Calculated properties

- Ir2Pt3P10 (P2_1/c): r2SCAN bulk modulus B0 198 GPa